{"formula": "sudburyite (palladium monoantimonide)", "case": "+1.5% (101̄0) biaxial strain", "xc": "DFT-PBE", "length of lattice vector c [angstrom]": 5.776, "volumetric mass density [g/cc]": 8.888, "mean nearest-neighbour distance [angstrom]": 2.780, "shortest Sb nearest-neighbour distance [angstrom]": 2.780, "distance from antimony to the furthest atom in its first coordination sphere [angstrom]": 2.791, "perpendicular strain ε⊥ along the (101̄0) normal [%]": -1.895, "experiment": "unstrained PdSb (sudburyite, P63/mmc): a = 4.083, c = 5.602 Å, density = 9.37 g/cm³ (directly measured)"}
{"formula": "NbO₅Ta", "sg": "Pm, no. 6", "case": "uniaxial strain ε = +0.75% along [001]", "xc": "DFT-PBE", "length of lattice vector c [angstrom]": 6.891}
{"formula": "Ta3V3GaGe", "sg": "R3", "case": "-0.75% biaxial strain in the (10-10) plane", "xc": "DFT-PBEsol", "length of lattice vector c [angstrom]": 8.390, "volumetric mass density [g/cc]": 11.62, "mean nearest-neighbour distance [angstrom]": 2.523, "shortest V nearest-neighbour distance [angstrom]": 2.444, "distance from vanadium to the furthest atom in its first coordination sphere [angstrom]": 3.219, "perpendicular strain ε⊥ along the (101̄0) normal [%]": 0.994}
{"formula": "S", "sg": "P3221", "xc": "PBE+D3(BJ)", "length of lattice vector c [angstrom]": 4.426, "volumetric mass density [g/cc]": 2.274, "mean nearest-neighbour distance [angstrom]": 2.084, "shortest S nearest-neighbour distance [angstrom]": 2.084, "distance from sulfur to the furthest atom in its first coordination sphere [angstrom]": 2.084, "experiment": "S (octahedral (orthorhombic), Fddd): density = 2.07 g/cm³ (273 K)"}
{"formula": "TaWN2", "sg": "P-6m2", "case": "-2.25% biaxial strain in the (10-10) plane", "xc": "DFT-PBEsol", "length of lattice vector c [angstrom]": 5.614, "volumetric mass density [g/cc]": 16.20, "mean nearest-neighbour distance [angstrom]": 2.161, "shortest N nearest-neighbour distance [angstrom]": 2.154, "distance from nitrogen to the furthest atom in its first coordination sphere [angstrom]": 2.197, "perpendicular strain ε⊥ along the (101̄0) normal [%]": 1.627}
{"formula": "hexagonal indium mononitride", "case": "-1% (101̄0) biaxial strain", "xc": "DFT-PBE", "length of lattice vector c [angstrom]": 5.733, "volumetric mass density [g/cc]": 6.723, "mean nearest-neighbour distance [angstrom]": 2.176, "shortest In nearest-neighbour distance [angstrom]": 2.176, "distance from indium to the furthest atom in its first coordination sphere [angstrom]": 2.183, "perpendicular strain ε⊥ along the (101̄0) normal [%]": 0.861, "experiment": "unstrained InN (P63mc): a = 3.533, c = 5.693 Å (300 K); unstrained InN (wurtzite, P63mc): density = 6.88 g/cm³ (300 K)"}
{"formula": "CuPt-ordered Ga2PAs", "sg": "R3m", "case": "+0.5% uniaxial strain along [11-20]", "xc": "DFT-PBE", "length of lattice vector c [angstrom]": 19.48, "volumetric mass density [g/cc]": 4.567, "mean nearest-neighbour distance [angstrom]": 2.411, "shortest P nearest-neighbour distance [angstrom]": 2.386, "distance from phosphorus to the furthest atom in its first coordination sphere [angstrom]": 2.423}
{"formula": "AsIn₂N", "sg": "R3m, no. 160", "case": "+1% (112̄0) biaxial strain", "xc": "DFT-PBE", "length of lattice vector c [angstrom]": 20.21, "volumetric mass density [g/cc]": 5.869, "mean nearest-neighbour distance [angstrom]": 2.327, "shortest In nearest-neighbour distance [angstrom]": 2.194, "distance from indium to the furthest atom in its first coordination sphere [angstrom]": 2.363, "perpendicular strain ε⊥ along the (112̄0) normal [%]": -0.911}